Computed values

Compound	Space group	Method	Result
ZrY₄Si₃	P3̄1m, trigonal	r2SCAN	Js 0.009 T; spin polarisation at the Fermi level 9 %
CoLa₄O₈	C2/c, monoclinic	r2SCAN+U	energy above the hull (EAH) 63 meV atom⁻¹; crystallographic density Dx 6.79 g cm⁻³